PBEsol gives MgSnO2 in I4mm a static dielectric constant of 9.2.